Computed values

compound  system  functional  remark  minimum E_seg with respect to an equivalent bulk NiAl site (negative if bound) [eV]
Mn substituting for Ni at the Σ5 (210)[001] symmetric tilt grain boundary in CsCl-type NiAl  1.36 solute atoms per nm²  GGA-PBEsol  not checked against measurements  -0.20